ordered Cd₀.₂₅Zn₀.₇₅S₀.₇₅Te₀.₂₅(010) (Cm, No. 8), thickness t = 7.9 Å; HSE12s; electron affinity: 3.33 eV
Rh₄Ni (I4/mmm, No. 139); HSE03; density of states within about 0.4 eV of the Fermi level: 1.019 states/eV per atom
BaPdAg₂In₄(101̄0) (R3̄m, No. 166), thickness t = 4.0 Å; HSE06 hybrid DFT; density of states within about 0.2 eV of the Fermi level: 0.530 states/eV per atom
YNi₄Sb₂ (P4₂/mnm, No. 136), neutral antimony-on-yttrium antisite, 28-atom supercell; rev-vdW-DF2; density of states within about 0.4 eV of the Fermi level: 0.798 states/eV per atom